DFT results

Crystal; Space group; System; Method; Remark; Result
YCu₃P₂; P3̄m1; zinc dopant on a copper site (7-fold site), 16.7% Zn; GGA-PBEsol; -; "lattice constant a 3.956 Å; ⟨d⟩ from the doped site to its 7 NNs 2.506 Å; relative variation of the volume per atom 2.920 %"
PbCdSe₂; P6₃mc; (101̄0) surface, 7.3 Å film; rev-vdW-DF2; doubtful: it includes the strain energy of another functional's geometry; surface energy γ 0.25 J m⁻²